First-principles data

CaPtRhO6 (P-31c); r2SCAN; Curie point: 232 K; mean-field critical temperature: 497 K; Curie–Weiss θ: 205 K; spin wave (SW) bandwidth WSW: 562 meV
Ac₂MgO₆V (R3̄); r2SCAN+U; Curie point: 20 K; mean-field critical temperature: 26 K; Curie–Weiss θ: 26 K; spin wave (SW) bandwidth WSW: 20 meV; magnon stiffness: 67 meV Å²; exchange stiffness constant Aex: 0.22 pJ/m
FrO₈Ru₂ (R3̄m); r2SCAN; Curie point: 69 K; mean-field critical temperature: 90 K; Curie–Weiss θ: 90 K; spin wave (SW) bandwidth WSW: 144 meV
Br₄Cs₂I₂Ir (I4/mmm); r2SCAN; Curie point: 95 K; mean-field critical temperature: 124 K; Curie–Weiss θ: 124 K; spin wave (SW) bandwidth WSW: 135 meV